Computed values

With B3LYP-D4/C-PCM, we obtain for the Si-O bond-breaking step in the wet etch of Si(CH3)2(OH)-OSiH3 (cluster model of an organosilicate low-k dielectric) by aqueous OH⁻ with N(CH3)4⁺ (3 additional explicit water molecules, 1 M preassociated etchant, associative pathway) (remark: this method missed its lab check) a Gibbs energy change at 25 °C on going from the structure at the foot of the ωB97M-V barrier to the one at its top of 75.0 kJ/mol.